crystal, symmetry, case, functional, result
trigonal Cs2Y2S3Te, P3m1, -3% biaxial strain in the (0001) plane, GGA-PBEsol, "E_strain 14.59 meV atom⁻¹; average in-plane normal stress (+ tensile, − compressive) -2.702 GPa"
tetragonal AgCu2SbTe4, I-42m, -1.5% biaxial strain in the (110) plane, HSE, "E_strain 3.575 meV atom⁻¹; average in-plane normal stress (+ tensile, − compressive) -1.290 GPa"
zincblende BP, F-43m, "-3.6% biaxial strain in the (111) plane, other dimensions held", SOGGA, "E_strain 47.73 meV atom⁻¹; average in-plane normal stress (+ tensile, − compressive) -19.81 GPa"
CaHgCl2, R-3m, +2.25% shear strain between [0001] and [11-20], GGA-PBEsol, E_strain 0.068 meV atom⁻¹; stress in shear 0.031 GPa